- C₆H₄Au₂Cl₆N₂S₂ (C2/c, monoclinic): r2SCAN+rVV10 mean Bader basin volume (Au) 19.2 Å³, mean Bader basin volume (C) 10.8 Å³, mean Bader basin volume (N) 11.2 Å³, mean Bader basin volume (H) 5.2 Å³, mean Bader basin volume (S) 24.3 Å³, mean Bader basin volume (Cl) 30.5 Å³